DFT results

Compound, Symmetry, System, experiment, Theory, Remark, Calculated energy gap [eV]
orthorhombic PVO₄, "Cmcm, no. 63", +−+− spin arrangement, -, SCAN, -, 1.16
monoclinic AuBr₃ (gold tribromide), "P2₁/c, no. 14", keeping the AuCl₃ lattice, -, evGW0@r2SCAN, -, 1.54
DyAgSe2, R-3m, -, -, HISS, "doubtful: the run may have ended in a false, metastable or unconverged electronic or spin state", 0.00
C6Cl6, P21/c, -, -, DFT (LDA), -, 3.57
BSe, R-3m, at 2 GPa, -, HSE03, -, 2.25
Sr2BiI, R-3m, P2/m order with 50% unlike pairs, -, DFT (r2SCAN), -, 1.40
2H-ScCuO₂, -, -, ScCuO2 (phase not stated): optical gap = 3.3 eV, M06-2X, "doubtful: the step to a band edge, which was taken from another method's bands, may not hold here", 6.99
1T-silicon ditelluride, -, +2.4% axial strain in the [11̄00] direction, -, HISS, -, 0.00
Hf3Zr2TaN6, P3m1, -, -, rSCAN, -, 0.00
trigonal Hf₂SnS₄Se₂, "P3m1, no. 156", "+1.5% biaxial strain in (0001), no Poisson relaxation", -, r2SCAN+rVV10, -, 0.99
C6H8O2, C2/c, at 8 GPa, -, B3LYP, -, 3.36
C6H8Al2O4, P-1, at 3 GPa, -, HSE06+D3(BJ), -, 3.57